[r²SCAN] huntite-type CeSc3B4O12: heat of formation = -3.28 eV per atom
[HSE] CuCs2F6 (space group I4/mmm, No. 139): heat of formation = -2.00 eV per atom
[rev-vdW-DF2] Th2SeS3 (space group Pmc21, No. 26): heat of formation = -2.08 eV per atom
[r²SCAN] As2O3 (space group Pnma, No. 62), no spin: heat of formation = -1.16 eV per atom [measured: As2O3 (phase not stated): formation enthalpy -157 kcal/mol, or -1.362 eV/atom (298 K)]
[r²SCAN] Hg2CuCsS3 (space group P42/mmc, No. 131): heat of formation = -0.51 eV per atom
[GGA-PBEsol] Ca2O12Br3 (space group P1, No. 1): heat of formation = -0.73 eV per atom
[vdW-DF-cx] LuOI (space group P4/nmm, No. 129): heat of formation = -2.73 eV per atom
[HSE] Be2K2O3 (space group I213, No. 199): heat of formation = -2.10 eV per atom
[GGA-PBE] MnRu3C (space group Pm-3m): heat of formation = 0.19 eV per atom
[r2SCAN+U] Fe2MnSb2O10 (space group C2, No. 5): heat of formation = -1.66 eV per atom
[r2SCAN+rVV10] RhBaN (space group P63/mmc, No. 194), no spin: heat of formation = -0.57 eV per atom
[r²SCAN] C14 Mg2Sr: heat of formation = -0.11 eV per atom [measured: formation enthalpy -21.3 kJ/mol (Laves phase)]
[r²SCAN] ZnCuO2 (space group C2/m, No. 12): heat of formation = -1.10 eV per atom
[r²SCAN] Pd6MoZr (space group P63/mmc, No. 194): heat of formation = -0.41 eV per atom
[r2SCAN+U] MnOF (space group P21/c, No. 14): heat of formation = -2.34 eV per atom
[r²SCAN] Ba3GeO5 (space group I4/mcm, No. 140), no spin: heat of formation = -2.74 eV per atom